Simulation summary

compound & space group & functional & result \\
\hline
NaCoH2BP2O9 & P21/c & r2SCAN+U & bandgap pressure coefficient α_P -18.3 meV/GPa; calculated bandgap volume deformation potential α_V 1.13 eV; calculated change in the smallest direct energy gap per unit volumetric strain 1.16 eV; slope of ln(magnetic moment) vs. ln(volume) -0.01; bulk modulus of elasticity 61.6 GPa \\
ScAuPb & F-43m & r²SCAN & DOS(E_F) (with SOC) 0.03 per eV per atom \\
Mn6GeSi & P4/mmm & r²SCAN & average Bader charge of Mn 0.26 e; average Bader charge of Ge -0.81 e; average Bader charge of Si -0.75 e \\
LiNbO3-type FeScO3 & - & r2SCAN+U & hull distance 31 meV per atom; density ρ 4.54 g/cc \\
RbMgInAs2 & C2/m & r²SCAN & r²SCAN bandgap excluding SOC 1.03 eV \\
PdAu2Bi & F-43m & r²SCAN & DOS(E_F) (with SOC) 0.25 per eV per atom \\
SrYPt2Zn2 & P-3m1 & r²SCAN & first-neighbor distance r(Pt–Zn) 2.54 Å; first-neighbor distance r(Y–Pt) 3.02 Å; first-neighbor distance r(Sr–Zn) 3.36 Å \\
Y5P4Te & Immm & r²SCAN & bulk modulus 85 GPa \\
SrPd2Zn3 & P6/mmm & r²SCAN & reflectance at a wavelength of 450 nm 43 %; reflectance at a wavelength of 550 nm 71 %; reflectance at a wavelength of 633 nm 73 %; reflectance at a wavelength of 650 nm 72 % \\
EuZrS3 & Pnma & r²SCAN & elastic stiffness constant C44 39.8 GPa; elastic stiffness constant C55 31.8 GPa; elastic stiffness constant C66 54.4 GPa \\
C22H24La2O16 & P-1 & r2SCAN+rVV10 & EFG tensor eigenvalue V_zz for La -8.80 ×10²¹ V/m²; η_Q(La) 0.88; La quadrupolar coupling constant C_Q (absolute value) 43.9 MHz; highest pure quadrupole resonance frequency of lanthanum 8.62 MHz \\
Sr2AuSn & P21/m & r²SCAN & first-neighbor distance r(Au–Sn) 2.89 Å; first-neighbor distance r(Sr–Au) 3.34 Å; first-neighbor distance r(Sr–Sn) 3.34 Å \\
C2H8Cl3CuN & P-1 & r2SCAN+rVV10 & elastic shear modulus 7.7 GPa; elastic modulus 19.7 GPa; Poisson ratio (ν) 0.28; density ρ 2.10 g/cc; bulk modulus of elasticity 14.0 GPa; universal anisotropy factor A_U 1.4 \\
MoO2IBr & Cc & r2SCAN+rVV10 & CBM effective mass 0.72 m_e \\
Ba8PdAgAu2 & P2/m & r²SCAN & PDOS(E_F) of barium 5d orbitals per eV per atom of Ba 0.75; PDOS(E_F) of palladium 4d orbitals per eV per atom of Pd 0.048; PDOS(E_F) of silver 4d orbitals per eV per atom of Ag 0.014; PDOS(E_F) of gold 5d orbitals per eV per atom of Au 0.022 \\
VFeB3 & Cmcm & r²SCAN & abs. cross section per particle volume (small sphere in water, 400–700 nm) 13 μm²/μm³; abs. cross section per particle volume (small sphere in water, 700–1350 nm) 4.4 μm²/μm³ \\